Calculated properties

crystal; space group; system; theory; net spin on the atom (in its Voronoi cell) [electrons]
4H-carborundum; -; P on the C site neighboring Mg on the Si site (PC–MgSi), 4H polytype, charge 0, spin 1/2, on the quasi-cubic site of C and the quasi-cubic site of Si, about Cs symmetry, nucleus: Si with 3 C at 1.86 to 1.88 Å and 1 P at 2.15 Å, 5.21 Å from the atom with the most spin; DD-PBE0 on HSE06 geometries; 0.012
monoclinic hafnium dioxide; P21/c; Zr on the Hf site neighboring La on the Hf site (ZrHf–LaHf), charge 0, spin 1/2, about C1 symmetry, nucleus: Hf with 7 O at 2.00 to 2.29 Å, 2.1 Å from the atom with the most spin; r2SCAN on HSE06 geometries; -0.012